DFT results

Sc2Ti2Sb2N (I4/mmm) | r²SCAN | single-crystal elastic constant C11 182 GPa | single-crystal elastic constant C12 61.5 GPa | single-crystal elastic constant C13 52.3 GPa | single-crystal elastic constant C33 221 GPa | single-crystal elastic constant C44 37.0 GPa | single-crystal elastic constant C66 67.2 GPa
Ag12ZnSn3 (P4/mmm) | r²SCAN | single-crystal elastic constant C11 111 GPa | single-crystal elastic constant C12 75.5 GPa | single-crystal elastic constant C13 86.3 GPa | single-crystal elastic constant C33 104 GPa | single-crystal elastic constant C44 34.2 GPa | single-crystal elastic constant C66 27.8 GPa